First-principles data

Within r²SCAN, hexagonal Mg4Ir2InSn (space group P-6m2) is found to have an imaginary part of the interband dielectric function at 3 eV of 7.4 and an imaginary part of the interband dielectric function at 5 eV of 7.4. Within r2SCAN shifted to the HSE06 gap, rhombohedral Mg2ScCr3Se8 (space group R-3m) is found to have a calculated E_onset − Eg of 0.34 eV, a direct absorption onset at α = 10 μm⁻¹ of 2.36 eV, an optical absorption coefficient for vertical transitions at a wavelength of 589 nm of 0.00 per μm and an ideal PCE at 0.5 μm absorber thickness (direct transitions only) of 15.1 %. monoclinic La4Bi3N2 (space group C2/m) was studied in r2SCAN+rVV10, where its modulus of rigidity (G) equals 18.3 GPa, its modulus of elasticity equals 46.2 GPa, its Poisson's ratio equals 0.26, its density ρ equals 7.37 g cm⁻³, its incompressibility K equals 24.6 GPa and its universal elastic anisotropy (AU) equals 3.7. α-KYbW2O8 was studied in r²SCAN, where its mh at 8° to the (100) plane normal equals 5.8 m_e, its b-axis hole mass mh,b equals 9.0 m_e and its valence-band hole effective mass at an angle of 8° to c equals 9.9 m_e. Within HSE06, In2PaTaO8 (space group Cmmm) is found to have a calculated band-gap energy of 4.58 eV. Within HSE06, triclinic LiBrCl4 (space group P-1) is found to have a calculated band-gap energy of 3.23 eV. Within r²SCAN, hexagonal Zr3NiIrCuAl3 (space group P-6) is found to have a calculated fundamental gap including spin–orbit effects of 0.00 eV. Within r²SCAN, Na2TlGaF6 (space group R3) is found to have a nearest-neighbour Ga–F distance of 1.89 angstrom, a nearest-neighbour Na–F distance of 2.22 angstrom and a nearest-neighbour Tl–F distance of 2.56 angstrom. rhombohedral Ti2Mn3Sb2 (space group R3m) was studied in r²SCAN, where its ΔHf equals -0.26 eV atom⁻¹. CaSO3 (space group Ama2) was studied in r²SCAN, where its conduction-band effective mass equals 2.30 m_e. Sr3Rh (space group Cmcm) was studied in r2SCAN+rVV10, where its elastic modulus c11 equals 50.3 GPa, its elastic modulus c12 equals 16.3 GPa, its elastic modulus c13 equals 17.3 GPa, its elastic modulus c22 equals 29.0 GPa, its elastic modulus c23 equals 10.2 GPa and its elastic modulus c33 equals 32.1 GPa. tetragonal Ba2Ag3Al4Ge (space group P-4m2) was studied in r²SCAN, where its color coordinate L* equals 80, its a* value equals 4, its CIE 1976 b* coordinate equals 7 and its metric chroma C*ab equals 8. monoclinic RbHCl (space group P21/c) was studied in r2SCAN+rVV10, where its minimum H–H interatomic distance equals 0.75 angstrom, its nearest-neighbour H–Cl distance equals 2.79 angstrom and its nearest-neighbour Rb–H distance equals 2.99 angstrom. Within r2SCAN+rVV10, trigonal TiP2O6F2 (space group P-3) is found to have an elastic modulus c15 of -3.9 GPa. orthorhombic Pt2AlCrO8 (space group Immm) was studied in r²SCAN, where its bulk resistivity times mean free path along the axis where the product is largest equals 38.6 ×10⁻¹⁶ Ω m² and its current spin polarisation P equals 51 %. C11b FeAl2 was studied in r²SCAN, where its Bader partial charge averaged over Fe sites equals -2.63 e and its Bader partial charge averaged over Al sites equals 1.32 e.